Simulation summary

TaNb3P4 (C2), ε_biax = +3% in the (001) plane / PET-OMat-S (machine-learned potential) / strain energy 33.81 meV atom⁻¹ / mean in-plane stress σ∥ (positive = tensile) 10.60 GPa
Al2PAs (R3m) / GFN1-xTB (tight binding) / lowest zone-center optical phonon frequency (negative if imaginary) 42.97 cm⁻¹